DFT results

When tetragonal Al₄AgPd₃Ca₂ (P4̄m2) is calculated with r²SCAN, the L* is 88, the redness (a*) is -2, the CIELAB b* is 5 and the chroma (C*ab) is 5.
When tetragonal Al₄Zn₃Sr₂Ge (P4̄m2) is calculated with r²SCAN, the L* is 79, the redness (a*) is 3, the CIELAB b* is -1 and the chroma (C*ab) is 3.
We ran r²SCAN on tetragonal In₆Pd₄La (I4̄2m) and found that its L* is 81, its redness (a*) is 2, its CIELAB b* is 1 and its chroma (C*ab) is 3.
When monoclinic Al₂CuPd₈ (C2/m) is calculated with r²SCAN, the L* is 82, the redness (a*) is 1, the CIELAB b* is 4 and the chroma (C*ab) is 4.
We ran r²SCAN on hexagonal Pd₃Zr₃Mg₂ (P6₃/mcm) and found that its L* is 80, its redness (a*) is 2, its CIELAB b* is 3 and its chroma (C*ab) is 4.
We ran r²SCAN on orthorhombic RhTiSi (Pnma) and found that its L* is 78, its redness (a*) is 1, its CIELAB b* is 2 and its chroma (C*ab) is 2.
We ran r²SCAN on orthorhombic AuPtPdMg (Pmmm) and found that its L* is 83, its redness (a*) is -1, its CIELAB b* is 1 and its chroma (C*ab) is 1.
We ran r²SCAN on La3Ni (Pnma) and found that its L* is 84, its redness (a*) is -1, its CIELAB b* is 3 and its chroma (C*ab) is 3.
When trigonal MnCu₂SbO₄ (P3̄m1) is calculated with r2SCAN+U, the L* is 54, the redness (a*) is -2, the CIELAB b* is 0.00 and the chroma (C*ab) is 2.
We ran r²SCAN on rhombohedral Al₇Mg₆ (R3̄m) and found that its L* is 94, its redness (a*) is 0.00, its CIELAB b* is 0.00 and its chroma (C*ab) is 0.00.
We ran r²SCAN on tetragonal In₅CoSm (P4/mmm) and found that its L* is 83, its redness (a*) is -2, its CIELAB b* is 0.00 and its chroma (C*ab) is 2.
We ran r²SCAN on AgZnGa2 (P4/mmm) and found that its L* is 92, its redness (a*) is -2, its CIELAB b* is -3 and its chroma (C*ab) is 4.
We ran r²SCAN on orthorhombic GaZnZrMg (Pmmm) and found that its L* is 76, its redness (a*) is -2, its CIELAB b* is 1 and its chroma (C*ab) is 2.
When rhombohedral Ru₃Lu₃Ce (R3m) is calculated with r²SCAN, the L* is 78, the redness (a*) is 0.00, the CIELAB b* is 3 and the chroma (C*ab) is 3.
We ran r²SCAN on tetragonal Cu₃NiLa₂Si₄ (P4̄m2) and found that its L* is 73, its redness (a*) is 2, its CIELAB b* is 1 and its chroma (C*ab) is 2.
We ran r²SCAN on CaLaSn2 (Amm2) and found that its L* is 72, its redness (a*) is 3, its CIELAB b* is -6 and its chroma (C*ab) is 7.
When La2Ir4SnAs3 (P-4m2) is calculated with r²SCAN, the L* is 72, the redness (a*) is 3, the CIELAB b* is -1 and the chroma (C*ab) is 3.
We ran r²SCAN on monoclinic GaZnSr (C2/m) and found that its L* is 80, its redness (a*) is -4, its CIELAB b* is 5 and its chroma (C*ab) is 7.
When monoclinic ZnIr₃ (C2/m) is calculated with r²SCAN, the L* is 86, the redness (a*) is -1, the CIELAB b* is 5 and the chroma (C*ab) is 5.
When monoclinic AgMg₁₁Y (C2/m) is calculated with r²SCAN, the L* is 90, the redness (a*) is 0.00, the CIELAB b* is -2 and the chroma (C*ab) is 2.
We ran r²SCAN on tetragonal CuZrP (P4/nmm) and found that its L* is 75, its redness (a*) is 1, its CIELAB b* is 3 and its chroma (C*ab) is 3.
When RuRh2Pt2 (Immm) is calculated with r²SCAN, the L* is 92, the redness (a*) is 0.00, the CIELAB b* is 2 and the chroma (C*ab) is 2.
We ran r²SCAN on Sr2PdCu6Si (R-3m) and found that its L* is 81, its redness (a*) is 1, its CIELAB b* is 4 and its chroma (C*ab) is 5.
When monoclinic Al₈IrRh₂ (Cm) is calculated with r²SCAN, the L* is 74, the redness (a*) is -1, the CIELAB b* is 1 and the chroma (C*ab) is 1.